## amorphous Ga-Zn-O with Ga:Zn = 1:2, Zn atom (bonded to 5 O; 3.98 Å from the defect) at an O vacancy holding one H (charge -1; as H on metal; the missing O was bonded to 2 Ga and 1 Zn; nearest metals Zn at 1.6 Å, Ga at 1.8 Å, Zn at 3.0 Å, Ga at 3.2 Å and Zn at 3.3 Å)
HSE06 on r2SCAN geometries results
remark: such values missed their lab check; a learned potential made the glass; metals trap two of the electrons, and in HSE06 such forms are almost never as stable as charge +1
⁶⁷Zn quadrupole coupling C_Q (eQV_zz/h): 16.5 MHz

## amorphous oxide with a metal composition of In:Ga:Zn = 2:1:1, Zn atom (bonded to 4 O; 2.69 Å from the defect) at interstitial H (charge -1; as a hydroxyl; nearest metals In at 2.5 Å, Zn at 2.5 Å, In at 2.6 Å, In at 2.6 Å and Zn at 2.7 Å)
DFT (r2SCAN) results
remark: such values missed their lab check; a learned potential made the glass; metals trap two of the electrons, and in HSE06 such forms are almost never as stable as charge +1
⁶⁷Zn quadrupole coupling C_Q (eQV_zz/h): 33.5 MHz
EFG asymmetry parameter η: 0.24